* tetragonal NpCaNa<sub>2</sub>F<sub>8</sub> (#119): DFT (r2SCAN) total magnetic moment per atom 0.25 μ_B/atom
* orthorhombic ZnEuKTe<sub>3</sub> (#63): r2SCAN+rVV10 total magnetic moment per atom 0.00 μ_B/atom
* GdNi2O4 (C2/c): r2SCAN+U total magnetic moment per atom 0.00 μ_B/atom
* orthorhombic RuAg<sub>3</sub>Cl<sub>8</sub> (#21): r2SCAN+rVV10 total magnetic moment per atom 0.19 μ_B/atom
* rhombohedral Fe<sub>3</sub>MnSi<sub>4</sub> (#146): DFT (r2SCAN) total magnetic moment per atom 0.65 μ_B/atom
* V2Co12P7 (P-6): DFT (r2SCAN) total magnetic moment per atom 0.62 μ_B/atom
* Cu2MnTeO6 (R3): r2SCAN+U total magnetic moment per atom 0.30 μ_B/atom
* monoclinic Ru<sub>3</sub>CdBa<sub>4</sub>O<sub>12</sub> (#12): DFT (r2SCAN) total magnetic moment per atom 0.10 μ_B/atom